{"formula": "Na₂O(111)/CaMoO₄(101) heterojunction, fit 2", "xc": "r2SCAN+rVV10 with HSE06 band edges", "valence-band offset (film minus the substrate) [eV]": 2.65, "conduction-band offset (film minus the substrate) [eV]": 1.42}
{"formula": "Ti₃AlN(100) deposited on BaMg₂Bi₂(0001)", "xc": "r2SCAN+rVV10", "smallest cross-interface atomic separation [angstrom]": 2.68, "interface dipole Δ [eV]": 0.858}
{"formula": "InLaO", "sg": "P4/nmm", "xc": "DFT-r2SCAN", "shear elastic modulus [GPa]": 18, "Young's modulus [GPa]": 48}
{"formula": "TiAl₃(001) deposited on MgSiAs₂(101)", "xc": "r2SCAN+rVV10", "smallest cross-interface atomic separation [angstrom]": 2.48, "interface dipole Δ [eV]": -0.0195}
{"formula": "ZrW₂(110) deposited on CuAlS₂(110)", "xc": "r2SCAN+rVV10", "smallest cross-interface atomic separation [angstrom]": 2.38, "interface dipole Δ [eV]": -0.414}
{"formula": "AlB₂(101̄1) deposited on InP(110)", "xc": "r2SCAN+rVV10", "smallest cross-interface atomic separation [angstrom]": 1.93, "interface dipole Δ [eV]": -0.0276}
{"formula": "Pt(111) deposited on NdB₆(111)", "xc": "r2SCAN+rVV10", "ideal work of separation [J m-2]": 3.59, "smallest cross-interface atomic separation [angstrom]": 2.15, "Φ(film) − Φ(substrate) [eV]": 1.72}
{"formula": "Ag(111) deposited on CaCd₂P₂(101̄1), fit 3", "xc": "r2SCAN+rVV10", "smallest cross-interface atomic separation [angstrom]": 2.68, "interface dipole Δ [eV]": 1.02}
{"formula": "V₃B₄(110) deposited on Al(110)", "xc": "r2SCAN+rVV10", "ideal work of separation [J m-2]": 3.03, "smallest cross-interface atomic separation [angstrom]": 2.13, "Φ(film) − Φ(substrate) [eV]": 0.680}
{"formula": "CoCr₂O₄(110)/monoclinic Al₂O₃(100) heterojunction, fit 2", "xc": "r2SCAN+rVV10 with HSE06 band edges", "valence-band offset (film minus the substrate) [eV]": 1.20, "conduction-band offset (film minus the substrate) [eV]": -1.59}
{"formula": "Pt₂Si(101) deposited on Bi₄Ge₃O₁₂(110)", "xc": "r2SCAN+rVV10", "smallest cross-interface atomic separation [angstrom]": 1.64, "interface dipole Δ [eV]": -0.242}
{"formula": "Ag(100) deposited on MgB₄(101), fit 2", "xc": "r2SCAN+rVV10", "smallest cross-interface atomic separation [angstrom]": 2.31, "interface dipole Δ [eV]": 1.17}